When MgTaZn (space group P4/nmm) is calculated with r²SCAN+SOC, the density of electronic states g(E) within roughly 0.2 eV on either side of the Fermi level is 0.444 states/eV per atom.
We ran DFT (LDA) on L12 TaIr$_3$ (under 4 GPa pressure) and found that its density of electronic states g(E) within roughly 0.2 eV on either side of the Fermi level is 0.353 states/eV per atom and its Fermi velocity averaged over the Fermi surface is 6.353 10⁵ m/s.
When Fe$_2$CoPt$_3$ (space group P2/m) is calculated with WC, the density of electronic states g(E) within roughly 0.2 eV on either side of the Fermi level is 0.881 states/eV per atom, the degree of spin polarisation around E$_F$ is -56.43 % and the largest single-site spin moment (m$_{max}$) is 3.004 μ_B.
When CsNaCrCl$_6$ (space group P312) (at the lattice parameters of CsNaMoCl$_6$) is calculated with MVS, the density of electronic states g(E) within roughly 0.2 eV on either side of the Fermi level is 0.913 states/eV per atom, the degree of spin polarisation around E$_F$ is 95.68 % and the largest single-site spin moment (m$_{max}$) is 2.473 μ_B.
We ran DFT-r2SCAN on Zr$_3$MnO (space group Pm$\bar{3}$m) (-3% [110] uniaxial strain, lateral dimensions fixed) and found that its density of electronic states g(E) within roughly 0.2 eV on either side of the Fermi level is 0.703 states/eV per atom, its degree of spin polarisation around E$_F$ is -29.99 %, its largest single-site spin moment (m$_{max}$) is 4.038 μ_B, its elastic strain energy is 10.96 meV per atom and its σ$_{uniaxial}$ (tensile > 0) is -6.773 GPa.
When Ba2Au4ZnGaIn2 (space group C222) (+2% biaxial strain in the (001) plane, other dimensions held) is calculated with BEEF-vdW, the density of electronic states g(E) within roughly 0.2 eV on either side of the Fermi level is 0.576 states/eV per atom, the elastic strain energy is 5.187 meV per atom and the ⟨σ$_∥$⟩ (tension positive) is 1.649 GPa.
When Mo$_3$Cr$_5$ (space group P4/mmm) is calculated with LAK (remark: doubtful), the density of electronic states g(E) within roughly 0.2 eV on either side of the Fermi level is 0.566 states/eV per atom.
We ran vdW-DF3-opt2 on Ti$_2$GeN (space group R$\bar{3}$m) and found that its density of electronic states g(E) within roughly 0.2 eV on either side of the Fermi level is 0.632 states/eV per atom and its Fermi velocity averaged over the Fermi surface is 4.005 10⁵ m/s.
We ran DFT-HSE06 on ZrWS2Te2 (space group P3m1) and found that its density of electronic states g(E) within roughly 0.2 eV on either side of the Fermi level is 0.168 states/eV per atom.
When WTaNb2C2 (space group P3m1) is calculated with mBEEF, the density of electronic states g(E) within roughly 0.2 eV on either side of the Fermi level is 0.343 states/eV per atom.
We ran DFT-r2SCAN on Pb$_3$Zn$_2$SeTe$_4$ (space group R3m) and found that its density of electronic states g(E) within roughly 0.2 eV on either side of the Fermi level is 0.068 states/eV per atom.
We ran OFR2 on VWCN (space group P3m1) (+0.8% uniaxial strain parallel to [11$\bar{2}$0]) and found that its density of electronic states g(E) within roughly 0.2 eV on either side of the Fermi level is 0.200 states/eV per atom and its Fermi velocity averaged over the Fermi surface is 2.722 10⁵ m/s.